Formula, Case, Theory, Remark, Result
BH overlayer on Co(0001), 0.85 nm² cell, r²SCAN+rVV10//rev-vdW-DF2, not checked against measurements; its magnetic state may differ from rev-vdW-DF2's, "mean formation energy per adsorbate (7.1 per nm², against BH3(g) and H2(g)) -1.47 eV; mean formation energy per adsorbate (11.8 per nm², against BH3(g) and H2(g)) -1.34 eV; mean formation energy per adsorbate (14.1 per nm², against BH3(g) and H2(g)) -1.35 eV; mean formation energy per adsorbate (18.8 per nm², against BH3(g) and H2(g)) -1.20 eV; mean formation energy per adsorbate (21.2 per nm², against BH3(g) and H2(g)) -1.15 eV; mean formation energy per adsorbate (23.5 per nm², against BH3(g) and H2(g)) -1.12 eV"
an isolated pair of neutral Sb and Ba atoms, "lowest electronic state found, relative to the separate atoms", scalar-relativistic PBE0, not checked against measurements, interaction energy (1.4 Å apart) 73.75 eV; interaction energy (1.5 Å apart) 51.92 eV; interaction energy (1.6 Å apart) 36.24 eV; interaction energy (1.8 Å apart) 17.19 eV; interaction energy (2 Å apart) 7.600 eV; interaction energy (2.2 Å apart) 2.540 eV
Hf(MeCp)2Me(OMe) adsorbed on bare Mo(110), "coverage 0.65 per nm², intact", r²SCAN+rVV10, "partly dissociated, with a bond stretched by over 18%; at best metastable, as a reacted form is lower in r2SCAN+rVV10", net Bader charge on the adsorbate -0.67 e; work function change on adsorption -1.60 eV
reaction of adsorbed SiCH₃ with adsorbed H to form adsorbed CH₄ and adsorbed Si on iridium (111), -, r²SCAN+rVV10//rev-vdW-DF2, the same calculation in rev-vdW-DF2 missed its lab check, activation barrier from the separately adsorbed reactants 2.33 eV
HBr* → Br* + H* on Si-terminated Mo₅Si₃(110), -, harmonic transition-state theory on RPBE//rev-vdW-DF2, no saddle was found on the path, "log10 of the forward rate constant in s⁻¹ (200 °C) 13.0; log10 of the forward rate constant in s⁻¹ (300 °C) 13.1; log10 of the forward rate constant in s⁻¹ (400 °C) 13.1; log10 of the backward rate constant in s⁻¹ (300 °C, per site at unit coverages) -1.3; log10 of the reaction probability per collision from the gas (300 °C) -2.1"
amorphous Al₂O₃ with 7.2 OH groups/nm², "C atom (bonded to 3 H and C) of intact adsorbed Si(nPr)Cl3, coverage 0.90 per nm²", r²SCAN ΔSCF on r²SCAN+rVV10 geometries, "its lab check passed, but had no case like this; one small patch, and a learned potential made the glass; the surface is metastable, as it has a lower form; at best metastable, as a reacted form is lower; a bond of the surface opens", "core-level C 1s binding energy (from the vacuum level of the adsorbate-free surface, calibrated to one measured line) 289.77 eV"
hydrogenated a-Si containing 10 atomic percent hydrogen (represented by H₁₂Si₁₀₈), "reaction Si-Si + H2 → Si-H + H-Si of one molecule with one Si-Si bond, at one 2.44 Å bond picked as typical, with the attacked Si bonded to 4 Si, and the leaving Si to 4 Si at angles of 99°, 107° and 132° to the bond", r²SCAN+rVV10, this method missed its lab check on reaction energies; a learned potential made the glass; some cells of the glass have a lower form, "free energy of reaction (each gas at 1 bar, 25 °C) 1.16 eV; free energy of reaction (each gas at 1 bar, 400 °C) 1.63 eV; free energy of reaction (each gas at 1 bar, 900 °C) 2.25 eV"
"P21/c Hf₀.₅Zr₀.₅O₂ with 3.12% of the cations replaced by Ba, charge-balanced by O vacancies at 1.56% site concentration", "clamped to the polar phase's (001) plane at +2% biaxial strain, in its own lowest orientation, one quasi-random Zr16Hf15BaO63 cell", r²SCAN+rVV10, -, mean Bader charge of Ba 1.54 e; mean Bader charge of Hf 2.72 e; mean Bader charge of Zr 2.68 e; mean Bader charge of O -1.35 e